Calculated properties

[r2SCAN + one-dimensional multiphonon theory with HSE06 coupling] HfO2 in Pca21, Y on Hf's site, net spin 1 μB at charge 0 and 0 μB at charge -1 (remark: the same atoms are lower as another defect; from an extrapolated curve; near or past the s-wave limit, so it only shows fast capture; such values missed their lab check badly, and real capture can be far faster): direct multiphonon capture cross-section at 300 K (hole capture at charge -1) = 2.5e-16 cm²
[r2SCAN + one-dimensional multiphonon theory with HSE06 coupling] β-Ga2O3, Te-for-O substitution, O site with Ga coordination number 3 and average bond distance 1.91 Å, supercell moment 1 μB for charge +3, 0 μB for charge +2 (remark: one charge is never the lowest (negative U); other routes probably dominate; such values missed their lab check badly, and real capture can be far faster): direct multiphonon capture cross-section at 300 K (electron capture at charge +3) = 2.3e-21 cm²
[HISS + one-dimensional multiphonon theory with HSE06 coupling] zinc-blende Si0.5Ge0.5 in F-43m, vacancy-Ga pair (V_{Si}–Ga_{Si}), atomically ordered alloy, net magnetization 1 μB/cell (q = -2), 0 μB/cell (q = -3) (remark: the same atoms are lower as another defect; the pair isn't bound at some charges; such values missed their lab check badly, and real capture can be far faster): direct multiphonon capture cross-section at 300 K (electron capture at charge -2) = 1.8e-18 cm²
[DD-r2SCAN + one-dimensional multiphonon theory with HSE06 coupling] 4H-SiC, H-C pair (H_{i}–C_{Si}), at the k site of Si, total magnetic moment 1 μ_B for q = 0 and 0 μ_B for q = -1 (remark: other routes probably dominate; depends on where the coupling is taken; such values missed their lab check badly, and real capture can be far faster): direct multiphonon capture cross-section at 300 K (hole capture at charge -1) = 4.3e-23 cm²
[DD-r2SCAN + one-dimensional multiphonon theory with HSE06 coupling] alpha-quartz SiO2 in P3221, interstitial Li, net spin 1 μB at charge 0 and 0 μB at charge -1 (remark: one charge is never the lowest (negative U); one vibration describes it poorly; such values missed their lab check badly, and real capture can be far faster): direct multiphonon capture cross-section at 300 K (electron capture at charge 0) = 3.1e-14 cm²
[r2SCAN + one-dimensional multiphonon theory with HSE06 coupling] wurtzite GaN, H-Ge pair (H_{i}–Ge_{Ga}), spin state with total moment 0 μB for defect charge +2 and 1 μB for defect charge +1, metastable form of the defect at charge +2 (remark: one charge is never the lowest (negative U); the pair isn't bound at some charges; from an extrapolated curve; such values missed their lab check badly, and real capture can be far faster): direct multiphonon capture cross-section at 300 K (electron capture at charge +2) = 1.4e-14 cm²
[HSE06 + one-dimensional multiphonon theory] beta-Si3N4, N-on-Si antisite defect, total magnetization (μB): 1 for q = -2, 0 for q = -3 (remark: the carrier changes its orbital on the way; from an extrapolated curve; other routes probably dominate; depends on where the coupling is taken; such values missed their lab check badly, and real capture can be far faster): direct multiphonon capture cross-section at 300 K (hole capture at charge -3) = 4e-16 cm², direct multiphonon capture cross-section at 150 K (hole capture at charge -3) = 4.8e-16 cm², direct multiphonon capture cross-section at 450 K (hole capture at charge -3) = 6.5e-16 cm², direct multiphonon capture coefficient at 300 K (hole capture at charge -3) = 4.7e-09 cm³/s, activation energy of the capture cross-section near 300 K (hole capture at charge -3) = 0.01 eV
[DD-r2SCAN + one-dimensional multiphonon theory with HSE06 coupling] alpha-Al2O3 in R-3c, O vacancy, total magnetization (μB): 1 for q = -1, 0 for q = -2 (remark: one charge is never the lowest (negative U); a lower electronic state was found; such values missed their lab check badly, and real capture can be far faster): direct multiphonon capture cross-section at 300 K (electron capture at charge -1) = 6.1e-19 cm²
[HSE06 + one-dimensional multiphonon theory] zinc-blende InP in F-43m, Ga on P's site, net spin 3 μB at charge +1 and 2 μB at charge 0 (remark: the same atoms are lower as another defect; the spin is unsure; such values missed their lab check badly, and real capture can be far faster): direct multiphonon capture cross-section at 300 K (hole capture at charge 0) = 7.8e-15 cm², direct multiphonon capture cross-section at 150 K (hole capture at charge 0) = 4.2e-15 cm², direct multiphonon capture cross-section at 450 K (hole capture at charge 0) = 9.7e-15 cm², direct multiphonon capture coefficient at 300 K (hole capture at charge 0) = 1.1e-07 cm³/s, activation energy of the capture cross-section near 300 K (hole capture at charge 0) = 0.02 eV
[r2SCAN + one-dimensional multiphonon theory with HSE06 coupling] monoclinic ZrO2, Ru-for-Zr substitution, total magnetization (μB): 2 for q = 0, 1 for q = -1 (remark: the host also self-traps holes; from an extrapolated curve; other routes probably dominate; such values missed their lab check badly, and real capture can be far faster): direct multiphonon capture cross-section at 300 K (hole capture at charge -1) = 4.7e-22 cm²
[r2SCAN + one-dimensional multiphonon theory with HSE06 coupling] diamond cubic Si in Fd-3m, vacancy-Sn pair (V_{Si}–Sn_{Si}), total magnetization (μB): 2 for q = 0, 1 for q = -1 (remark: it has rearranged away from the named sites; the spin is unsure; other routes probably dominate; such values missed their lab check badly, and real capture can be far faster): direct multiphonon capture cross-section at 300 K (electron capture at charge 0) = 2e-20 cm²
[DD-r2SCAN + one-dimensional multiphonon theory with HSE06 coupling] tetragonal HfSiO4 in I41/amd, Hf vacancy, total magnetization (μB): 1 for q = -1, 0 for q = -2 (remark: one charge is never the lowest (negative U); the carrier changes its orbital on the way; from an extrapolated curve; near or past the s-wave limit, so it only shows fast capture; such values missed their lab check badly, and real capture can be far faster): direct multiphonon capture cross-section at 300 K (hole capture at charge -2) = 4.7e-14 cm²